Q: What does DFT (r2SCAN) give for Sr2InGa4Al3 in P-4m2?
A: The density of electronic states at εF is 0.21 per eV per atom.

Task: estimate the DFT (r2SCAN) result for Ga₃Ho₅ in P4/ncc, tetragonal.
Answer: density of electronic states at εF 0.61 per eV per atom

Task: estimate the DFT (r2SCAN) result for Al₃NiSc₄ in P4/mmm, tetragonal.
Answer: density of electronic states at εF 0.40 per eV per atom

Task: estimate the r2SCAN+U result for orthorhombic europium manganite.
Answer: density of electronic states at εF 0.91 per eV per atom

Task: estimate the DFT (r2SCAN) result for Al₄PdSi in I4₁/amd, tetragonal.
Answer: density of electronic states at εF 0.26 per eV per atom

Q: What does DFT (r2SCAN) give for AuFe₂Hf₃ in P4/mmm, tetragonal?
A: The density of electronic states at εF is 0.56 per eV per atom.

Task: estimate the DFT (r2SCAN) result for La₄NiPd₃ in Pmm2, orthorhombic.
Answer: density of electronic states at εF 0.70 per eV per atom

Q: What does DFT (r2SCAN) give for Ta3Mn4Ga in P4/mmm?
A: The density of electronic states at εF is 0.32 per eV per atom.

Q: What does DFT (r2SCAN) give for P₂Pd₅Sr₂ in P4/mmm, tetragonal?
A: The density of electronic states at εF is 0.36 per eV per atom.

Q: What does DFT (r2SCAN) give for Ag₂Au₆Mg in C2/m, monoclinic?
A: The density of electronic states at εF is 0.28 per eV per atom.

Q: What does DFT (r2SCAN) give for AlMoSi in Fdd2, orthorhombic?
A: The density of electronic states at εF is 0.54 per eV per atom.

Task: estimate the DFT (r2SCAN) result for Al₂Au₇Cu₂ in Immm, orthorhombic.
Answer: density of electronic states at εF 0.26 per eV per atom

Task: estimate the DFT (r2SCAN) result for niobium(II) sulfide in I4₁md, tetragonal.
Answer: density of electronic states at εF 0.52 per eV per atom

Q: What does DFT (r2SCAN) give for TiMnSi in Pnma?
A: The density of electronic states at εF is 0.21 per eV per atom.

Task: estimate the DFT (r2SCAN) result for Al₅MgNi in P4/mmm, tetragonal.
Answer: density of electronic states at εF 0.31 per eV per atom

Q: What does DFT (r2SCAN) give for Al₃LaO₇Yb in P2₁, monoclinic?
A: The density of electronic states at εF is 0.16 per eV per atom.